DFT results

compound & symmetry & system & method & result \\
\hline
KAgHfTe2Se & P2_1/m, #11 & N-for-Se substitution & DD-RSH-CAM & transition level above valence band (0/-1) 0.03 eV; transition level below conduction band (0/-1) 0.76 eV \\
orthorhombic PdF4 (100) covered by hexagonal TaB2 (0001) & - & - & r2SCAN+rVV10 & interface dipole -5.82 eV \\